HSE06 hybrid DFT run on Ba5SrTe2Se4 (C2/m, no. 12) finished: ⟨dNN⟩ (Te site, 6-fold coordination) = 3.466 angstrom
r²SCAN+rVV10 run on Tl3TeCl (C2/m, no. 12) finished: ⟨dNN⟩ (Te site, 6-fold coordination) = 3.226 angstrom